formula	symmetry	case	theory	remark	result
4H-CSi	-	$\mathrm{S_{C}}$–$\mathrm{O_{i}}$ pair, 4H polytype, charge 0, Cs symmetry, local vibrational mode: the highest of 2	RPBE at r²SCAN's lattice	the structure may be metastable in r2SCAN; may lie within the host's longitudinal optical band	harmonic wavenumber ν̃ 977 cm⁻¹
reduced-density amorphous InGaZnO$_{4}$ (ρ = 5.53 g cm⁻³)	-	Ga atom (bonded to 5 O at 1.85 to 2.05 Å), no defects, quench #5	DFT-r2SCAN	such values missed their lab check; a learned potential made the glass	nuclear quadrupole coupling constant C_Q of ⁷¹Ga -21.9 MHz; asymmetry η$_{Q}$ of the quadrupole coupling tensor 0.71
gaseous Sn(OtBu)4	-	name: tetrakis(tert-butoxo)tin	ωB97M-V//ωB97X-D3(BJ)	-	positive-ion energy change on relaxing from the neutral's geometry (ion undergoes rearrangement) -1.07 eV
amorphous Si3N4 with 4.3 NH2 and 4.3 NH per nm²	-	F atom (bonded to B; one of 3 alike) of intact adsorbed BF3, coverage 0.86 per nm²	HSE06 ΔSCF on r²SCAN+rVV10 geometries	its lab check passed, but had no case like this; one small patch, and a learned potential made the glass; the surface is metastable, as it has a lower form	F 1s XPS binding energy referred to the vacuum level of the surface before adsorption and calibrated to a single measured peak 690.04 eV
gas-phase reaction [BMe2(vinyl)]2 → 2 BMe2(vinyl)	-	-	r²SCAN-D4//PBE0-D3(BJ)	not checked against measurements; the dimer is a loose pair	enthalpy change of dissociation at 298 K 14.5 kJ/mol
α-Al$_{2}$O$_{3}$	#167	$\mathrm{Mg_{Al}}$, charge 0, spin 1/2, about C1 symmetry, nucleus: O with 3 Al at 1.81 to 1.93 Å and 1 Mg at 1.94 Å, 2.95 Å from the atom with the most spin	DFT-HSE06	-	¹⁷O HFC principal value A$_{ii}$ (lowest in magnitude) 2.36 MHz; intermediate-magnitude principal value of the ¹⁷O hyperfine tensor 2.39 MHz; ¹⁷O principal hyperfine coupling constant (largest in magnitude) -8.62 MHz; core contribution to the ¹⁷O Fermi contact term 2.82 MHz
gaseous ZrMe	-	name: methylzirconium	r²SCAN-D4//ωB97X-D3(BJ)	a ground state's spin is unsure	electronic energy of the quartet relative to the doublet -0.15 eV
quartz (O$_{2}$Si)	#154	migration of the $\mathrm{N_{O}}$–$\mathrm{V_{O}}$ pair, path: the lowest for long-range travel along one line, charge -1	DFT-PBEsol	not checked against measurements	migration barrier E$_{m}$ 4.25 eV
TiO$_{2}$ crystallized in the anatase phase	-	(100) film at +3% biaxial strain, space group Imma, the ideal anatase cell's axes, single domain at 0 K and fixed strain	r²SCAN+rVV10 with PBEsol's Born charges and ε∞	this method missed its lab check	average static permittivity ⟨ε$_{s}$⟩ 65.2; out-of-plane static dielectric constant 45.7; ε$_{a}$(0) 45.7; static ε$_{r}$ along b 122; static relative permittivity along the c axis 27.9
β-BMo	#63	crystal structure from r2SCAN, cell edges c, a, b in order of increasing length	DFT-PBEsol	-	Sharvin conductance per unit area through the (111) plane 1.06 ×10¹⁵ S/m²
amorphous Al$_{3}$O$_{3}$N with one added Mg atom	-	q = +2, cell-to-cell mean	DFT-r2SCAN	a learned potential made the glass	Bader charge of Mg in the initial-state minimum before the hop 1.75 e; total magnetisation at the starting point of the migration path 0 Bohr magnetons; nearest-neighbor distance of Mg in the initial state of migration 1.92 Å; strain energy of the glass in the initial state of migration 2.56 eV
the reaction NH3* + Cl* → NH2* + HCl* on Si-terminated NiSi2(111)	-	-	rev-vdW-DF2	this method missed its lab check; a lower minimum lies just before the saddle; the top lies below the separated reactants or products	E$_{a}$ relative to separately adsorbed reactants 1.08 eV
NH$_{3}$ on the bare CoSi$_{2}$(111) surface, terminated by a complete Si-Co-Si trilayer	-	non-dissociative adsorption, θ = 0.91 nm⁻²	r²SCAN+rVV10	-	adsorbate net charge from Bader analysis 0.02 e; Φ(with adsorbate) − Φ(without adsorbate) -1.12 eV
amorphous indium gallium oxide (In:Ga = 1:2 in atomic ratio) with interstitial hydrogen	-	hydroxyl form, q = -1, O bound to Ga/In at 1.96/2.17 Å, next-closest O to H 2.08 Å away	DFT-r2SCAN	a learned potential made the glass; this method's wavenumbers just missed their lab check	harmonic O–H stretch wavenumber 3524 cm⁻¹; r(O–H) 0.978 Å; H Bader charge 0.61 e
rocksalt MgO with 2 Mg replaced by Sr in a supercell of 16 formula units	-	one quasi-random cell, stress-free, space group Fmmm, pseudocubic axes a ≤ b ≤ c, single domain at 0 K and fixed strain	r²SCAN+rVV10 with PBEsol's Born charges and ε∞	this method missed its lab check; r2SCAN+rVV10 misses the rise in permittivity seen in real (Be,Mg)O films	average static permittivity ⟨ε$_{s}$⟩ 17.4; ε$_{a}$(0) 16.1; static ε$_{r}$ along b 16.1; static relative permittivity along the c axis 19.8
AlN(0001):H	-	reaction GaCl3(g) + H* → GaCl2* + HCl(g) (exchange with a surface group; the molecule's Cl atom bonds to the surface group's H atom, and the rest of the molecule stays on the surface) at a surface Al atom, θ(H) = 3/4, in-plane cell area 1.00 nm²	r²SCAN+rVV10	other bonds change too	ΔE$_{ZPE}$ of the overall reaction, from separated reactants to separated products -0.01 eV
F on O's site in amorphous In-Ga-Zn oxide (In:Ga:Zn = 2:3:1)	-	at an O site originally bonded to Ga at 1.94 Å, Ga at 2.06 Å, In at 2.23 Å, In at 2.37 Å	DFT-r2SCAN	a learned potential made the glass; not checked against measurements; one site in one model	(-/+) CTL below the CBM -0.94 eV
polar orthorhombic (Pca21) Hf0.5Zr0.5O2 with Y on 6.25% of the cation sites, Ce on 3.12% of the cation sites and compensating vacancies on 1.56% of the O sites	-	stress-free, one quasi-random Zr15Hf14Y2CeO63 cell, single domain, axis 1 the long one and 3 along the polarization as counted from fluorite	r²SCAN+rVV10	-	clamped-ion e33 0.58 C/m²; e33 − e33^(0), with e33^(0) the clamped-ion term -1.97 C/m²; frozen-ion elastic constant C33 424 GPa
Sn-doped 4H-SiC (P6₃mc, 0.781% of Si sites substituted, 3.8×10²⁰ cm⁻³)	-	periodically repeated neutral dopants, h site coordinated by 4 C, r2SCAN lattice constants of the pristine host, site symmetry 3m, no SOC	DFT-r2SCAN	not checked against measurements; another form is close in energy, and other methods may prefer it	cell volume times rms matrix element of the dopant potential between conduction states separated by 1.18 Å⁻¹ and lying 0.00 eV from the band edge 8 eV Å³
reactant complex of the gas-phase reaction HN(CH3)2 + Si(NH2)(OSiH3)3 → NH3 + Si(OSiH3)3(N(CH3)2)	-	singlet; second reactant: a molecular model of an amino group on oxide; surface modeled: silicon oxynitride	r²SCAN-D4//ωB97X-D3(BJ)	not checked against measurements	ΔH_298 with respect to the isolated reactants -24.9 kJ/mol
amorphous 3:1:2 indium-gallium-zinc oxide	-	O atom (neighbours Ga at 1.82 Å (which has 4 O), In at 2.11 Å (5 O), Zn at 2.18 Å (4 O), In at 2.22 Å (6 O); 1.58 Å from the defect) at an O vacancy (charge +2; the missing O was bonded to 1 In, 2 Ga and 1 Zn; nearest metals Zn at 2.0 Å, In at 2.1 Å, Ga at 2.2 Å, Ga at 2.3 Å and In at 3.7 Å), 1 eV line broadening, absolute energy scale set by the measured peak of ZnO	r²SCAN with a full core hole	not checked against measurements; a learned potential made the glass; includes a lasting rearrangement of the glass	oxygen K-edge photoabsorption cross section at peak 1 of 2 1.08 Mb; X-ray absorption cross-section σ at the 2nd of 2 O K-edge peaks 0.80 Mb
C15 NaPt$_{2}$	-	structure optimized with r2SCAN	LAK + Boltzmann transport with a constant mean free path	not checked against measurements	transverse orbital magnetoresistance Δρ/ρ at Bλ = 100 T nm (averaged over three axes) 1.5 %; transverse orbital magnetoresistance Δρ/ρ at Bλ = 1000 T nm (averaged over three axes) 37 %; orbital Δρ$_{∥}$/ρ$_{0}$ averaged over three axes at Bℓ = 100 T·nm 0.67 %; orbital Δρ$_{∥}$/ρ$_{0}$ averaged over three axes at Bℓ = 1000 T·nm 13 %
cubic BN	-	zirconium hopping between interstitial positions, path: the lowest for long-range travel, charge +2	DFT-HSE06	not checked against measurements	lowest eigenvalue of the saddle-point elastic dipole tensor relative to the orientation-averaged ground state (positive for lattice expansion) -16.6 eV; intermediate principal component of the activation elastic dipole, saddle point minus orientation-averaged ground state (positive if it expands the crystal) -6.9 eV; highest principal value of the activation elastic dipole tensor (saddle point minus orientation-averaged ground state, positive for expansion) 8.6 eV
pristine hexagonal La$_{2}$O$_{3}$(0001)	-	reaction La* + SnCl4(g) → [1 Sn in La's place, with 1 Cl adsorbed]* + LaCl3(g) at a top La atom (originally bonded to 6 O), 1.20 nm^2 surface supercell	r²SCAN+rVV10	not checked against measurements	energy of reaction for the conversion 0.48 eV